Calculated properties

mBJ run on AlTlBeSe4 (#82) finished: conduction-band effective mass = 0.22 m_e
r²SCAN+rVV10 run on AuCaH3 (#160) finished: conduction-band effective mass = 0.31 m_e
PBEsol run on Al5In2As6P (#160) (remark: doubtful) finished: conduction-band effective mass = 0.08 m_e
PBEsol run on SnPb3MgTe5 (#160) (remark: doubtful) finished: conduction-band effective mass = 0.17 m_e